La$_2$Au$_4$CuGa$_3$ [P-4m2], point defect Cd$_\text{Au}$ (site 2 of 3), 1 in 16
functional: DFT-PBEsol
substitution energy E$_{sub}$: 0.6 eV

LaY$_2$In$_9$ [P4/mmm], point defect Sn$_\text{In}$ (site 3 of 4), 1 in 18
functional: DFT-HSE06
remark: doubtful: it includes the strain energy of another functional's geometry
substitution energy E$_{sub}$: 0.1 eV

HfPdSb [Pnma], point defect Bi$_\text{Sb}$, 1 in 8
functional: DFT-PBEsol
substitution energy E$_{sub}$: 1.0 eV

GdV$_2$O$_4$ [I4$_1$/amd], point defect Ta$_\text{Gd}$, 1 in 4
functional: DFT-HSE06
remark: not the ground state
substitution energy E$_{sub}$: 4.4 eV

AuAgIn$_4$ [P4/mmm], point defect Li$_\text{Ag}$, 1 in 4
functional: DFT-r2SCAN
substitution energy E$_{sub}$: -0.1 eV

NaBeSb [P6$_3$/mmc], point defect Se$_\text{Sb}$, 1 in 8
functional: vdW-DF3-opt1
substitution energy E$_{sub}$: -0.3 eV

Sb$_2$AsS$_2$ [C2/m], point defect Cr$_\text{Sb}$ (3-fold site), 1 in 12
functional: MACE-MPA-0+D3(BJ) (machine-learned potential)
substitution energy E$_{sub}$: 0.7 eV

EuPt$_2$Si$_2$ [C2/m], point defect Sb$_\text{Si}$, 1 in 12
functional: DFT-PBEsol
substitution energy E$_{sub}$: 0.9 eV

CaAg4Al6 [P-6m2], Cu substituting for Ag (9-fold site), 1 in 12
functional: DFT-r2SCAN
substitution energy E$_{sub}$: -0.7 eV

Ga4Al2N3P3 [P2], Zn substituting for Al (site 1 of 2), 1 in 8
functional: WC
remark: doubtful: it includes the strain energy of another functional's geometry
substitution energy E$_{sub}$: 1.6 eV

La$_2$Ir$_5$Ni$_5$ [Pmmm], point defect Co$_\text{Ir}$ (next to 4 Ir and 4 Ni), 1 in 10
functional: PET-OMat-S (machine-learned potential)
substitution energy E$_{sub}$: 0.6 eV

AlN, vanadium-on-aluminum substitution, 1 in 36
functional: PET-OMat-S (machine-learned potential)
substitution energy E$_{sub}$: 2.3 eV

Y$_2$Sc$_5$AlN$_8$ [C2/m], point defect O$_\text{N}$ (next to 4 Sc and 2 Y), 1 in 16
functional: DFT-PBEsol
substitution energy E$_{sub}$: -3.2 eV

WMoS2Se2 [Pmn21], V substituting for W, 1 in 4
functional: optB88-vdW
remark: doubtful: it includes the strain energy of another functional's geometry
substitution energy E$_{sub}$: -0.5 eV

PtPd$_3$Ga$_4$ [R3], point defect Al$_\text{Ga}$ (next to 6 Ga, 6 Pd and 1 Pt), 1 in 16
functional: DFT-PBEsol
substitution energy E$_{sub}$: -0.5 eV

Ag$_3$In [C2/m], point defect Ge$_\text{In}$, 1 in 8
functional: DFT-HSE06
substitution energy E$_{sub}$: 0.9 eV

LiH2SeI [Pmma], As substituting for Se, 1 in 8
functional: vdW-DF2
remark: doubtful: it includes the strain energy of another functional's geometry
substitution energy E$_{sub}$: 1.2 eV

YRu$_2$Zn$_2$C [P4/mmm], point defect P$_\text{C}$, 1 in 4
functional: r²SCAN+SOC
remark: doubtful: it includes the strain energy of another functional's geometry
substitution energy E$_{sub}$: -1.0 eV

PdAuAg$_6$ [P-6m2], point defect Zn$_\text{Au}$, 1 in 6
functional: DFT (LDA)
remark: doubtful: it includes the strain energy of another functional's geometry
substitution energy E$_{sub}$: -0.1 eV

ordered In$_{0.125}$Ga$_{0.875}$N [Pm], point defect C$_\text{N}$ (site 7 of 8), 1 in 16
functional: DFT-HSE06
remark: doubtful: it includes the strain energy of another functional's geometry
substitution energy E$_{sub}$: 4.0 eV

Ag$_2$HgSnS$_3$Se [Cm], point defect O$_\text{S}$ (site 1 of 2), 1 in 12
functional: DFT-HSE06
substitution energy E$_{sub}$: -0.2 eV

MgB7 [Imma], Ge substituting for B (site 5 of 5), 1 in 56
functional: r²SCAN+D3(BJ)
substitution energy E$_{sub}$: 4.0 eV

2H-ZnSe, point defect Sc$_\text{Zn}$, 1 in 24
functional: DFT-r2SCAN
remark: doubtful
substitution energy E$_{sub}$: -0.5 eV

La$_3$Y$_2$Sn$_3$ [P6$_3$/mcm], point defect Cd$_\text{Sn}$, 1 in 12
functional: DFT-r2SCAN
substitution energy E$_{sub}$: 1.8 eV

ordered CaMg$_{0.5}$Zn$_{1.5}$ [P6$_3$/mmc], point defect Cd$_\text{Mg}$, 1 in 6
functional: DFT-r2SCAN
substitution energy E$_{sub}$: -0.4 eV

Ti$_4$Ir$_7$Si$_6$ [Im-3m], point defect Sc$_\text{Ti}$, 1 in 8
functional: DFT-HSE06
substitution energy E$_{sub}$: -1.4 eV

V$_4$GaC$_2$ [Cmcm], point defect Cd$_\text{Ga}$, 1 in 6
functional: DFT-r2SCAN
substitution energy E$_{sub}$: 1.9 eV

CoAlCl$_6$, point defect Zn$_\text{Co}$ in a sheet, 1 in 4
functional: r²SCAN+rVV10
remark: doubtful: the cells may be in different spin or electronic states, so their differences needn't come from the stated change
substitution energy E$_{sub}$: 1.8 eV

CrB-type NiB, point defect P$_\text{B}$, 1 in 12
functional: DFT (LDA)
remark: doubtful: it includes the strain energy of another functional's geometry
substitution energy E$_{sub}$: 1.7 eV

ScAgZn$_2$ [Fm-3m], point defect Lu$_\text{Sc}$, 1 in 8
functional: MACE-MPA-0 (machine-learned potential)
substitution energy E$_{sub}$: 0.1 eV

Ra$_2$ScCuO$_4$ [P4/mmm], point defect Ti$_\text{Sc}$, 1 in 4
functional: r²SCAN+rVV10
substitution energy E$_{sub}$: 1.8 eV

Mg$_2$SiO$_4$ [P-3m1], point defect Cr$_\text{Si}$, 1 in 6
functional: DFT-PBEsol
substitution energy E$_{sub}$: 3.7 eV